DFT results

[PET-OMAD-S (machine-learned potential)] CuBa2O2Br [R-3m, #166]: mean κ_lat (T = 300 K) = 3.039 W m⁻¹ K⁻¹, in-plane (⊥ c) lattice thermal conductivity at 300 K = 3.289 W m⁻¹ K⁻¹, κ_L along the c axis at 300 K = 2.539 W m⁻¹ K⁻¹, average lattice thermal conductivity of the isotopically pure crystal at 300 K = 3.058 W m⁻¹ K⁻¹
[r2SCAN meta-GGA] cubic AlAs: mean κ_lat (T = 300 K) = 102.8 W m⁻¹ K⁻¹, average lattice thermal conductivity of the isotopically pure crystal at 300 K = 102.8 W m⁻¹ K⁻¹; vs experiment: thermal conductivity 84 W/(m K) (bulk, approximate value)